First-principles data

Crystal & Symmetry & System & Method & Remark & Result \\
\hline
wurtzite AlN & P63mc & Ce on Al's site, charge +1, no free-carrier scattering, 1e20 defects/cm³ & PBEsol (partly with r2SCAN force constants) + T-matrix and Boltzmann transport & the same calculation in r2SCAN missed its lab check on dopants that give free carriers; the defect's scattering is probably a little low & average defect scattering rate of 2 THz phonons from the force-constant difference alone 3.5 ns⁻¹; average defect scattering rate of 3 THz phonons from the force-constant difference alone 37 ns⁻¹; average defect scattering rate of 4 THz phonons from the force-constant difference alone 300 ns⁻¹; average defect scattering rate of 6 THz phonons from the force-constant difference alone 120 ns⁻¹; average defect scattering rate of 8 THz phonons from the force-constant difference alone 100 ns⁻¹; average defect scattering rate of 12 THz phonons from the force-constant difference alone 41 ns⁻¹ \\
a-SiO₂ with an OH site density of 4.1 sites/nm² & - & reaction [C4H12NSi]* + Mo(cht)(CO)3 → [C4H12NSi]Mo(cht)(CO)2* + CO (Mo(cht)(CO)3 = tricarbonyl(cycloheptatriene)molybdenum) at a full inhibitor layer of bis(dimethylamino)dimethylsilane (bound by SiMe2(NMe2)2 + H* → SiC4H12N* + C2H7N; 2.1 per nm²), less one molecule per cell,, surface cell area 1.45 nm² & ωB97M-V//r2SCAN+rVV10 & not checked against measurements; one patch of a glass that a learned potential made; the reference layer relaxed to a lower form; the slab has a lower form & energy change of reaction from isolated reactants to adsorbed products 0.27 eV; overall energy change of reaction from isolated reactants to isolated products 0.48 eV \\
a-InGaZnO (In:Ga:Zn = 4:1:1) & - & In atom (bonded to 4 O; 3.48 Å from the defect) at interstitial H (charge +1; as a hydroxyl; nearest metals Ga at 2.5 Å, In at 2.5 Å, In at 2.5 Å, Zn at 2.7 Å and In at 3.3 Å) & r2SCAN meta-GGA & such values missed their lab check, which had only other elements; a learned potential made the glass; the sign means little, as η is near 1 & C_Q(¹¹⁵In) -145 MHz; asymmetry parameter η of the electric field gradient tensor 0.95 \\
clean a-Al₂O₃ surface & - & reaction [C4H12NSi]* + Hf(NMe2)4 → NMe2* + [C4H12NSi]Hf(NMe2)3* (Hf(NMe2)4 = tetrakis(dimethylamido)hafnium) at a full inhibitor layer of (dimethylamino)trimethylsilane (bound by SiMe3(NMe2) → SiC4H12N* + CH3*; 0.9 per nm²), at a gas pressure of 10 Pa, in a 1.11 nm² simulation cell & transition-state theory on optB88-vdW//r2SCAN+rVV10 & not checked against measurements; a higher saddle may lie on the way; an unconfirmed saddle; one patch of a glass that a learned potential made; the product can fall back, so it assumes a further step that takes 1 s; with estimated vibrations & log10 of net reaction events per site per second at 150 °C, disregarding competing reactions -5.3; log10 of net reaction events per site per second at 250 °C, disregarding competing reactions -7.2; log10 of net reaction events per site per second at 350 °C, disregarding competing reactions -8.8 \\
loss of one Cl atom from adsorbed Al(CH₃)Cl to the surface, forming Al(CH₃)* and Cl*, on Al-terminated Al₃Ti(110) & - & - & harmonic transition-state theory on r2SCAN+rVV10//rev-vdW-DF2 & the same calculation in rev-vdW-DF2 missed its lab check on barriers & log10 k_f(200 °C) in s⁻¹ 10.1; log10 k_f(300 °C) in s⁻¹ 10.5; log10 k_f(400 °C) in s⁻¹ 10.9; log10 of the reverse rate coefficient in s⁻¹ per surface site at 300 °C, for unit coverages of the reacting species 12.2 \\
Mo_2/Gr & - & most favorable adsorption geometry found, cluster unreacted with the surface & GGA-PBEsol & the same calculation in r2SCAN+rVV10 missed its lab check; the program warned about an electronic state & binding energy per atom relative to isolated adatoms (positive = bound) 2.21 eV; single-atom removal energy, referenced to an isolated adatom on the surface 4.43 eV; formation energy per atom relative to the bulk metal 4.50 eV; energy released per atom on forming the adsorbed cluster from free gas-phase atoms (positive if exothermic) 2.62 eV \\
interstitial oxygen in amorphous indium gallium oxide (In:Ga = 1:1) & - & at a site where it rests at charge 0 as a peroxide ion, with O bonded to Ga at 1.97 Å, In at 2.23 Å, In at 2.53 Å, and O bonded to Ga at 1.85 Å, In at 2.34 Å & DD-PBE0 & a learned potential made the glass; not checked against measurements, and a related check on crystals missed; one site in one model & charge-state transition level (0/2−) under the CBM 1.46 eV; charge-state transition level (0/2−) referenced to the VBM 2.06 eV \\
MoO2(acac)2 adsorbed on Mo(110) precovered with 24.0 B per nm² & - & 1.75 nm² cell, acac: acetylacetonate & optB88-vdW//rev-vdW-DF2 & the same calculation in rev-vdW-DF2 missed its lab check on clean surfaces; a ligand has nearly left the adsorbed molecule; the search may have missed a lower arrangement of the layer & surface binding energy of the adsorbate, E_b (negative if bound) -3.16 eV \\
β-Si₃N₄ & P6₃/m & V_N–C_Si, charge -1, on the N site with 3 Si at 1.73 to 1.74 Å, atom: N with 1 C at 1.55 Å and 2 Si at 1.72 to 1.73 Å, 1.6 Å from the defect & r2SCAN ΔSCF & such values missed their lab check & N 1s XPS chemical shift vs. the equivalent site in the defect-free crystal -0.58 eV; N 1s XPS chemical shift vs. the mean of all nitrogen sites in the defect-free crystal -0.88 eV; initial-state component of the nitrogen 1s XPS chemical shift, referenced to the same crystallographic site in the defect-free host -0.31 eV; screening contribution to the N 1s binding-energy shift with respect to the corresponding site in the pristine crystal -0.27 eV \\
diamond cubic Si & Fd-3m & N on Si's site next to Sn on Si's site, charge 0, spin 1/2, about C3v symmetry, nucleus: Si with 4 Si at 2.35 to 2.36 Å, 6.0 Å from the atom with the most spin, mean of 3 alike & r2SCAN on HSE06 geometries & - & N↑ − N↓ in the atom's Voronoi cell 0.017 electrons \\
rock salt AlN with O on 6.25% of the anion sites and compensating vacancies on 2.08% of the cation sites & - & stress-free, Al47N45O3 cell & r2SCAN+rVV10 & - & cell volume per cation 16.37 Å³ \\
polar o-HfO₂ with 6.25% of the cations replaced by Sc and 1.56% of the O sites left vacant as compensation & - & (001) layer biaxially strained by 0%, one Hf₃₀Sc₂O₆₃ quasirandom cell, no configurational averaging & GGA-PBEsol & not checked against measurements & average clamped static dielectric constant 22.1; ε_⊥ (static, normal to the film plane, fixed strain) 22.7; mean electronic dielectric constant 5.10; static k value along the long a-axis at fixed strain 19.7; ε_22^S (static) 23.9; static dielectric constant along the polar c axis at fixed strain 22.7 \\
amorphous indium tin zinc oxide with In:Sn:Zn = 1:1:1 & - & - & TASK & a learned potential made the glass; not checked against measurements & average electron effective mass 0.259 m0 \\
SiCl₃N(C(CH₃)(NCH₃))(CH₃) fragment on the CoSi₂(111) surface terminated by Si & - & - & rev-vdW-DF2 & a lower, chelated state may have been missed & longest Si-Cl bond length in the adsorbate 2.06 Å \\
Heusler MgNi2In & Fm-3m & r2SCAN structure & r2SCAN meta-GGA & - & average Fermi velocity 6.74 ×10⁵ m/s \\
interstitial chlorine in amorphous gallium zinc oxide (Ga:Zn = 2:1) & - & E_F = E_CBM, with respect to ½Cl₂, site geometry at charge -1: chloride ion, d(Cl–Zn) = 2.32 and 2.73 Å & HISS & a learned potential made the glass; not checked against measurements; one site in one model & defect formation energy, q = -1 -1.97 eV \\
TiSi₂ & Fddd & Al_Si, a < b < c & RPBE + defect scattering theory & not checked against measurements & orientationally averaged specific residual resistivity (dilute limit) 2.86 μΩ cm per at.% \\
polar orthorhombic (Pca21) HfO2 with Ce on 12.5% of the cation sites, with the dopants filling adjacent cation planes in turn, normal to the polar phase's b axis & - & stress-free, Hf28Ce4O64 cell, lowest unconstrained path found for polarization reversal in 32 formula units & HSE06 on r2SCAN+rVV10 geometries & - & theoretical band gap (at the transition state) 3.66 eV \\
the reaction Al(Me-amd)I* → AlI* + Me-amd* on Al/Rh-terminated RhAl(110) & - & Me-amd: N,N'-dimethylacetamidinate & rev-vdW-DF2 & DFT didn't follow the whole path & aluminum-nitrogen distance in the activated complex (bond being broken) 2.84 Å; ν_imag of the transition state (magnitude, slab frozen) 65 1/cm; q_Bader(ads) at the TS 0.00 e; ΔE_ZPE‡ for the forward reaction 0.01 eV \\
wurtzite AlN with Sc on 29.2% of the cation sites & - & stress-free, one quasi-random Al34Sc14N48 cell & HSE06 hybrid DFT & - & a 3.240 Å; c-axis length 5.003 Å \\
3C-SiC & F4̄3m & Sb_Si, charge +1, defect conc. 1E20 cm-3, w/o free-carrier scattering & HSE06 (partly with r2SCAN force constants) + T-matrix and Boltzmann transport & the same calculation in r2SCAN missed its lab check on dopants that give free carriers; the defect's scattering is probably a little low; may not be converged in the phonon mesh; from a small supercell, whose images affect the defect strongly & 200 K lattice thermal conductivity 276 W/m·K; 400 K lattice thermal conductivity 173 W/m·K; 600 K lattice thermal conductivity 126 W/m·K \\
Ga-Zn-O in the amorphous phase (Ga:Zn at. ratio 5:1) & - & H atom (neighbours Ga at 1.71 Å (which has 3 O), Ga at 1.78 Å (4 O); nearest O at 2.44 and 2.48 Å) at an O vacancy holding one H (charge 0; as H on metal; the missing O was bonded to 3 Ga; nearest metals Ga at 1.6 Å, Ga at 1.8 Å, Ga at 2.0 Å, Ga at 3.5 Å and Ga at 3.5 Å) & HSE06 on r2SCAN geometries & a learned potential made the glass; the structure isn't a minimum in HSE06; this form is never the stable one in HSE06 & atomic s spin population ρ_s in the PAW sphere 0.066 electrons \\
bare Cu(111) & - & surface Cu atom (bonded to 2 H and 9 Cu; 0.1 Å above the adsorbate-free surface's top heavy atom; one of 2 alike) beside reacted H2 (split into 2 × H (on Cu)), coverage 1.14 per nm² & r2SCAN on r2SCAN+rVV10 geometries & other products may be lower & ground-state q_Bader(Cu) 0.15 e; final-state partial charge on Cu from Bader analysis, including the charge of the core hole 0.64 e \\
zinc-blende SiGe & F-43m & interstitial C, an ordered alloy, charge +1, spin 1/2, about C2v symmetry, nucleus: Si with 4 Ge at 2.39 to 2.40 Å, 9.17 Å from the atom with the most spin, mean of 4 alike & DD-PBE0 on HSE06 geometries & sensitive to the k-mesh; the isotropic part lacks core polarization & A_iso(²⁹Si) -3.97 MHz; b(²⁹Si) (A∥ = a + 2b) -0.39 MHz \\
isomerization of cyclic C(C)CCHCHCH(ads) to CCHCHCHCC(ads) over Al/Sc-terminated Al₃Sc (111) & - & - & optB88-vdW//rev-vdW-DF2 & the same calculation in rev-vdW-DF2 missed its lab check & forward barrier E_a,fwd, referenced to the adsorbed reactant 0.68 eV \\
Ca-for-Hf substitution at the (010)-plane 180° ferroelectric domain wall in o-phase (Pca2_1) Hf₀.₅Zr₀.₅O₂ & - & opposite sign of tetragonal distortion in the two domains, no polar-layer offset, local Pbca structure, cations layered along [001], defect of charge -2 at fractional coordinates (0, 0, 0) of the paraelectric parent, wall area 53 Å² per defect, oxygen crosses the cation plane as the wall moves & r2SCAN+rVV10 & not checked against measurements & clean-wall barrier for an equal wall area 0.743 eV \\
Pca2_1 ZrO₂:Mo with 12.5% Mo and 6.25% charge-compensating vacancies, both on the cation sublattice & - & zero external stress, one Zr₂₆Mo₄O₆₄ SQS supercell, one domain, index 1 for the long axis and 3 for the polar axis, pointing along P relative to fluorite & DFT-LDA & not checked against measurements & piezoelectric stress coefficient e31 -1.48 C/m²; piezoelectric stress coefficient e32 -1.95 C/m²; piezoelectric stress coefficient e15 -0.20 C/m²; piezoelectric stress coefficient e24 0.88 C/m² \\
P42/nmc tetragonal Hf₀.₅Zr₀.₅O₂ containing 3.12% germanium and 3.12% titanium on the metal sites & - & 0 GPa, Hf₁₅Zr₁₅GeTiO₆₄ quasirandom supercell, single configuration & r2SCAN meta-GGA & not checked against measurements & theoretical band gap (counting any defect levels) 3.82 eV \\
reaction Ru(Me-amd)* + O* → Ru(CH3NC(CH3)NCH2)* + OH* on Ru(0001) & - & Me-amd: N,N'-dimethylacetamidinate & harmonic transition-state theory on rev-vdW-DF2 & this method missed its lab check on barriers; the barrier may be too low, as DFT didn't follow the whole path & log₁₀(k_1/s⁻¹), forward step, per site with θ = 1 for each adsorbed reactant, T = 200 °C -1.7; log₁₀(k_1/s⁻¹), forward step, per site with θ = 1 for each adsorbed reactant, T = 300 °C 1.2; log₁₀(k_1/s⁻¹), forward step, per site with θ = 1 for each adsorbed reactant, T = 400 °C 3.2; log10 of the reverse rate coefficient in s⁻¹ per surface site at 300 °C, for unit coverages of the reacting species 2.3 \\
In-Ga-O in the amorphous phase (In:Ga at. ratio 3:1) & - & O atom (bonded to 2 In and 1 Ga; 2.90 Å from the defect) at interstitial H (charge +1; as a hydroxyl; nearest metals Ga at 2.5 Å, In at 2.7 Å, Ga at 2.9 Å, Ga at 3.2 Å and In at 3.2 Å) & r2SCAN meta-GGA & not checked against measurements; a learned potential made the glass; without the cell's charged background, about 0.2 eV higher per unit of positive charge; with the core hole its sign may differ & initial-state O 1s binding energy relative to the average for oxygen in the defect-free film 0.19 eV; defect-induced initial-state shift in the O 1s binding energy of the same atom 0.36 eV \\
NiSi & Pnma & Cu_Ni & r2SCAN meta-GGA & not checked against measurements & dissolution energy of Cu with elemental bulk Cu and Ni as reference states 1.36 eV \\
dissociative (e,2e) reaction of gas-phase HfCl₄(CO) leading to neutral HfCl₃(CO) and the Cl⁺ ion & - & - & r2SCAN-D4//ωB97X-D3(BJ) & not checked against measurements & 0 K thermochemical threshold energy 17.50 eV \\